β-Si3N4(0001) with 6.0 OH/nm² and 6.0 NH/nm², band of the umbrella of CH3 bonded to N (mixed with the antisymmetric deformation of CH3 bonded to N; 6 modes per cell) at the reacting site after the step O-H* + Hf(NMe2)4 → O-Hf(NMe2)3* + HNMe2, in-plane cell area of 1.5 nm² / DFT-PBEsol (remark: not checked against measurements; the product may have lower forms; rough, from few k-points) / in-plane IR intensity per cell (x + y): 26 km/mol